{"formula": "NbTa7N4", "sg": "P3m1", "xc": "HSE06", "density of states within about 0.4 eV of the Fermi level [states/eV per atom]": 0.350}
{"formula": "Co2NiCuAl4", "sg": "P4mm", "case": "Pd substituting for Ni, 1 in 4", "xc": "r2SCAN", "density of states within about 0.4 eV of the Fermi level [states/eV per atom]": 0.335, "spin polarisation near the Fermi level [%]": 17.57, "net spin moment of the cell [μB]": 3.27, "largest spin moment on one atom [μB]": 0.606}
{"formula": "tin selenide (1 1 0)", "sg": "I4/mmm", "case": "9.1 Å film", "xc": "PBEsol", "work function [eV]": 4.3, "experiment": "SnSe (Pnma): work function 3.9 eV"}
{"formula": "HgCd3Sn4S8", "sg": "P-3m1", "xc": "vdW-DF-C09", "remark": "doubtful: it includes the strain energy of another functional's geometry", "energy of mixing from SnHgS2 and SnCdS2 in the P-3m1 structure [meV/atom]": 242.5}
{"formula": "NiAs-type aluminum phosphide", "case": "Se substitutional on P, 1 in 18", "xc": "M06-SX", "remark": "doubtful", "density of states within about 0.4 eV of the Fermi level [states/eV per atom]": 0.038}
{"formula": "Hg3AsS4Br", "sg": "P63mc", "case": "In substituting for Hg, 1 in 12", "xc": "PBEsol", "remark": "doubtful", "substitution energy [eV]": 0.0}
{"formula": "Mo2Nb2O11", "sg": "R-3m", "case": "sheet, 1 layer", "xc": "MS2", "remark": "doubtful: it includes the strain energy of another functional's geometry", "formation energy [eV/atom]": -2.4}
{"formula": "CaMgGe", "sg": "Pnma", "case": "As substituting for Ge, 1 in 8", "xc": "PET-OMat-S (machine-learned potential)", "substitution energy [eV]": -0.8}